First-principles data

With r2SCAN, we obtain for YMg4Cu (space group Cmmm, #65) a compression modulus of 50 GPa.
With r2SCAN, we obtain for Ca5Rh12Ga7 (space group R-3m, #166) a plasma frequency ωp of 3.10 eV, an rms band velocity at the Fermi level of 3.27 ×10⁵ m/s, an electrical resistivity times electron MFP of 19.0 ×10⁻¹⁶ Ω m², a lowest free-carrier plasma energy of 2.68 eV, a largest intraband plasma frequency of 3.80 eV and a product of bulk resistivity and mean free path (ρ0λ) along the optimal axis of 13.6 ×10⁻¹⁶ Ω m².
With r2SCAN + spin-orbit coupling, we obtain for dipotassium tritelluride (K2Te3) (space group Pnma, #62) a spin splitting ΔEVB of 0.00 meV, a valence-band linear Rashba/Dresselhaus spin-splitting coefficient of 0.00 eV Å, an energy separation of the spin-split conduction bands of 0.00 meV and a CB spin-splitting coefficient α of 0.00 eV Å.
Calculations on LaRu2GeSi (space group I4mm, #107) with r2SCAN yield a ΔHf of -0.84 eV atom⁻¹.